We ran r2SCAN on tetragonal ordered Mg0.5Cd0.5S in #115 and found that its one-dimensional r.m.s. amplitude of vibration of magnesium atoms at 0 K is 0.060 Å, its one-dimensional r.m.s. amplitude of vibration of cadmium atoms at 0 K is 0.046 Å and its one-dimensional r.m.s. amplitude of vibration of sulfur atoms at 0 K is 0.054 Å.

When monoclinic Ba3MgMo2O9 in #5 is calculated with HSE06, the electronic part of the relative permittivity (ε_el) is 5.19, the optical refractive index is 2.28, the optical anisotropy Δn is 0.055, the below-gap reflectance is 0.152 and the electronic polarizability volume is 28.1 Å³ per formula unit.

When Ti2Bi in I4/mmm is calculated with r2SCAN, the total DOS at the Fermi energy calculated with SOC is 0.46 per eV per atom.

We ran PBEsol on HSE06 bands on holes in h-BN in P63/mmc and found that its carrier drift mobility in the a direction at 300 K is 110 cm²/Vs and its c-axis drift mobility (300 K) is 20 cm²/Vs.

We ran HSE06 on SnMoF6 in C2/m and found that its electronic part of the relative permittivity (ε_el) is 2.58, its optical refractive index is 1.60, its optical anisotropy Δn is 0.017, its below-gap reflectance is 0.054 and its electronic polarizability volume is 12.3 Å³ per formula unit.

We ran r2SCAN on hexagonal CsC8 in #191 and found that its plasma frequency along the a axis is 4.7 eV and its ω_p (E ∥ c) is 0.92 eV. In the lab, CsC8 (phase not stated) shows a plasma energy of 2 eV (single crystal, along c, approximate, effective Drude value, E parallel to c, polarized optical reflectance).

When InSbS in C2/m is calculated with r2SCAN and r2SCAN+rVV10, the static dielectric constant is 11.1.

We ran r2SCAN on tetragonal Ag2CdSiS4 in #121 (at 300 K) and found that its 50% quantile of the κ_L-weighted phonon frequency distribution is 27 cm⁻¹ and its 90% quantile of the κ_L-weighted phonon frequency distribution is 95 cm⁻¹.